Calculated properties

Ziman's formula (on r2SCAN's electron-phonon coupling, with PBEsol's spin-orbit correction) gives TiSiTe (P3̄m1) a r2SCAN phonon-limited temperature coefficient of resistivity α at room temperature with any correction for spin-orbit coupling of 0.367 % per K.